First-principles data

Ga4Zr in I4/mmm, no. 139, non-spin-polarized by GGA-PBE → density 6.81 g/cm³, cohesive energy 3.72 eV/atom, states at Fermi level 0.33 per eV per atom
PtNi4Mg2O8 in I4/mmm, no. 139 by r2SCAN+U → largest atomic moment 1.67 μB, magnetisation 0.00 T, lead of parallel spins over the best other order -106 meV per magnetic atom
Cu2S in C2/c by r²SCAN → formation energy -0.16 eV per atom; vs observed: Cu2S (orthorhombic): formation enthalpy = -79.5 kJ/mol, or -0.275 eV/atom (298 K)
quartz-type BPO4 in P3_121, no. 152, compare: structure by GGA-PBE → band gap in PBE 6.99 eV